Simulation summary

GaP biaxially strained to match the underlying Si(001) substrate, model's 32 P atoms bonded to four Ga in the GaP in a stack | PBEsol on HSE06 geometries (remark: atoms' shifts narrowly missed their lab check; one small model of the interface) | mean initial-state P 2p binding-energy shift (relative to the mean line inside the GaP) 0.00 eV | lowest initial-state P 2p binding-energy shift (relative to the mean line inside the GaP) -0.01 eV | highest initial-state P 2p binding-energy shift (relative to the mean line inside the GaP) 0.01 eV